the gas-phase dissociation ZrCl4(NH3) → ZrCl3(NH3) + Cl | ωB97M-V//ωB97X-D3(BJ) (remark: not checked against measurements) | BDE at 0 K 4.74 eV
gas-phase dissociation PdCp(NH2) → Pd(NH2) + Cp | ωB97M-V//ωB97X-D3(BJ) (remark: not checked against measurements) | BDE at 0 K 2.10 eV
gas-phase dissociation AlH(nPr) → Al(nPr) + H | r²SCAN-D4//ωB97X-D3(BJ) (remark: not checked against measurements) | BDE at 0 K 2.26 eV
the gas-phase dissociation GeF3Br → GeF3 + Br | PBE0-D3(BJ)//ωB97X-D3(BJ) (remark: not checked against measurements) | BDE at 0 K 3.36 eV